{"compound": "Hf2 Se4 Te2 Zr1", "space_group": "P3m1, #156", "system": "+2% biaxial strain in the (0001) plane, other dimensions held", "method": "r2SCAN+D3(BJ)", "theoretical band gap [eV]": 0.0}